First-principles data

[at 0 K, r²SCAN] BiGaO3 (Cm): largest clamped electro-optic coefficient = 24.79 pm/V, largest n³r at constant strain = 290.8 pm/V, best-direction ratio of clamped n³r to the dielectric constant along the field = 9.53 pm/V
[at 0 K, r²SCAN] KBaSb (F-43m): largest clamped electro-optic coefficient = 7.31 pm/V, clamped (n³r)_max = 95.0 pm/V, maximum clamped EO figure of merit n³r/ε_r (ε_r in the field direction) = 10.54 pm/V
[at 0 K, r²SCAN] MgTe (F-43m): largest clamped electro-optic coefficient = 1.59 pm/V, largest n³r at constant strain = 17.6 pm/V, best-direction ratio of clamped n³r to the dielectric constant along the field = 2.42 pm/V
[at 0 K, r²SCAN+rVV10] K3MoOHS4 (Pmn21): largest clamped electro-optic coefficient = 2.10 pm/V, clamped (n³r)_max = 14.8 pm/V, maximum clamped EO figure of merit n³r/ε_r (ε_r in the field direction) = 2.46 pm/V
[at 0 K, r²SCAN] rhombohedral CsPbF3: largest clamped electro-optic coefficient = 9.42 pm/V, largest n³r at constant strain = 43.7 pm/V, best-direction ratio of clamped n³r to the dielectric constant along the field = 3.20 pm/V
[at 0 K, r²SCAN] KOCN (R3m): largest clamped electro-optic coefficient = 1.10 pm/V, clamped (n³r)_max = 3.1 pm/V, maximum clamped EO figure of merit n³r/ε_r (ε_r in the field direction) = 0.88 pm/V
[at 0 K, the Pockels tensor] K4S3Cl2 (Pnma): largest clamped electro-optic coefficient = 0.00 pm/V, best-direction ratio of clamped n³r to the dielectric constant along the field = 0.00 pm/V, largest n³r at constant strain = 0.00 pm/V
[at 0 K, r²SCAN+rVV10] alpha-CdIn2Se4: largest clamped electro-optic coefficient = 4.73 pm/V, clamped (n³r)_max = 82.1 pm/V, maximum clamped EO figure of merit n³r/ε_r (ε_r in the field direction) = 7.99 pm/V
[at 0 K, r²SCAN] RbNaGe2I6 (R3): largest clamped electro-optic coefficient = 33.58 pm/V, largest n³r at constant strain = 321.9 pm/V, best-direction ratio of clamped n³r to the dielectric constant along the field = 35.09 pm/V
[at 0 K, r²SCAN+rVV10] LiInSnTe4 (I-4): largest clamped electro-optic coefficient = 9.31 pm/V, largest n³r at constant strain = 207.6 pm/V, best-direction ratio of clamped n³r to the dielectric constant along the field = 19.94 pm/V
[at 0 K, r²SCAN+rVV10] Tl2HgI4 (I-42m): largest clamped electro-optic coefficient = 14.75 pm/V, clamped (n³r)_max = 212.9 pm/V, maximum clamped EO figure of merit n³r/ε_r (ε_r in the field direction) = 8.59 pm/V
[at 0 K, r²SCAN] AgGaSiSe4 (I-4): largest clamped electro-optic coefficient = 4.56 pm/V, largest n³r at constant strain = 81.0 pm/V, best-direction ratio of clamped n³r to the dielectric constant along the field = 8.63 pm/V
[at 0 K, r²SCAN] GeTe (P63mc): largest clamped electro-optic coefficient = 7.76 pm/V, largest n³r at constant strain = 53.5 pm/V, maximum clamped EO figure of merit n³r/ε_r (ε_r in the field direction) = 14.65 pm/V
[at 0 K, r²SCAN+rVV10] Ag2HgI4 (I-42m): largest clamped electro-optic coefficient = 11.53 pm/V, largest n³r at constant strain = 136.2 pm/V, best-direction ratio of clamped n³r to the dielectric constant along the field = 16.81 pm/V
[at 0 K, the Pockels tensor] SrGa2S4 (Cccm): largest clamped electro-optic coefficient = 0.00 pm/V, maximum clamped EO figure of merit n³r/ε_r (ε_r in the field direction) = 0.00 pm/V, clamped (n³r)_max = 0.0 pm/V
[at 0 K, r²SCAN+rVV10] CsI3Br3 (P1): largest clamped electro-optic coefficient = 15.04 pm/V, clamped (n³r)_max = 141.4 pm/V, maximum clamped EO figure of merit n³r/ε_r (ε_r in the field direction) = 12.39 pm/V
[at 0 K, r²SCAN] LiGaH4 (I-4): largest clamped electro-optic coefficient = 2.13 pm/V, clamped (n³r)_max = 8.2 pm/V, maximum clamped EO figure of merit n³r/ε_r (ε_r in the field direction) = 1.70 pm/V
[at 0 K, r²SCAN+rVV10] Ba(IO3)2 (Cm): largest clamped electro-optic coefficient = 9.89 pm/V, largest n³r at constant strain = 61.4 pm/V, best-direction ratio of clamped n³r to the dielectric constant along the field = 7.71 pm/V
[at 0 K, r²SCAN] ordered Rb0.5K0.5TaO3 (P4/mmm): largest clamped electro-optic coefficient = 81.47 pm/V, clamped (n³r)_max = 869.4 pm/V, maximum clamped EO figure of merit n³r/ε_r (ε_r in the field direction) = 8.87 pm/V
[at 0 K, r²SCAN] rhombohedral KNbO3 (R3m): largest clamped electro-optic coefficient = 40.46 pm/V, clamped (n³r)_max = 427.4 pm/V, maximum clamped EO figure of merit n³r/ε_r (ε_r in the field direction) = 14.65 pm/V
[at 0 K, r²SCAN] chalcopyrite MgGeP2: largest clamped electro-optic coefficient = 3.54 pm/V, largest n³r at constant strain = 86.1 pm/V, best-direction ratio of clamped n³r to the dielectric constant along the field = 8.12 pm/V
[at 0 K, r²SCAN] PbZn(BO3)Br (P3): largest clamped electro-optic coefficient = 8.72 pm/V, clamped (n³r)_max = 52.3 pm/V, maximum clamped EO figure of merit n³r/ε_r (ε_r in the field direction) = 6.88 pm/V
[at 0 K, r²SCAN] SrPb(CO3)2 (R3m): largest clamped electro-optic coefficient = 7.53 pm/V, largest n³r at constant strain = 52.9 pm/V, best-direction ratio of clamped n³r to the dielectric constant along the field = 2.93 pm/V
[at 0 K, PBEsol] PbBeSiO4 (Cc): largest clamped electro-optic coefficient = 9.92 pm/V, largest n³r at constant strain = 78.5 pm/V, maximum clamped EO figure of merit n³r/ε_r (ε_r in the field direction) = 3.35 pm/V